Calculated properties

crystal & space group & system & method & calculated VBM–CBM gap [eV] \\
\hline
SnGeSi2O8 & P3 & - & r²SCAN & 3.64 \\
SnGeS2Te2 & - & free-standing 2D crystal & revPBE+D3 & 0.00 \\
CsScMo2O8 & P-3m1 & - & HSE & 5.11 \\
MgLu2Ga & Fm-3m & - & GGA-PBEsol & 0.00 \\
Cs2SnPbF6 & P4/mmm & - & HSE06@PBE & 2.76 \\
Ge2N2O(010) slab & Cmc21 & 11.6 Å thick film & PBE0@PBE & 3.99 \\
Mo2WO9 & Cmmm & - & PBE0 & 1.63 \\
W4Mo & - & film with its surfaces parallel to the (100) planes, ≈13-Å-thick layer, film plane {211} in the underlying cubic frame, outermost W exchanged for Ru & WC & 0.00 \\